First-principles data

| formula | symmetry | system | method | remark | net p spin on the atom (in its PAW sphere) [electrons] |
|---|---|---|---|---|---|
| alpha-quartz silicon(IV) oxide | P3_221 | nitrogen substituting for oxygen (N(O)), charge +1, spin 1, about C1 symmetry, nucleus: O with 2 Si at 1.59 to 1.64 Å, 2.6 Å from the atom with the most spin | HSE06 | HSE06, which gave the structure, may spread the hole too far | 0.057 |
| monoclinic hafnium(IV) oxide | - | copper substituting for hafnium (Cu(Hf)), charge +1, spin 1, about C1 symmetry, nucleus: O with 3 Hf at 2.03 to 2.17 Å, 2.82 Å from the atom with the most spin | HSE06 | a lower, rearranged state exists; the ground state is unsure | 0.025 |
| alpha-aluminum(III) oxide | R-3c | zinc substituting for aluminum (Zn(Al)), charge +1, spin 1, about C3 symmetry, nucleus: O with 3 Al at 1.85 to 1.96 Å and 1 Zn at 1.93 Å, 2.71 Å from the atom with the most spin, mean of 3 alike | HSE06 | - | 0.136 |
| β-trisilicon tetranitride | P6_3/m | boron-carbon pair (B(Si)–C(N)), charge -1, spin 1/2, on the N site with 3 Si at a mean 1.73 Å, about Cs symmetry, nucleus: N with 3 Si at 1.73 to 1.75 Å, 2.95 Å from the atom with the most spin, mean of 2 alike | HSE06 | - | 0.007 |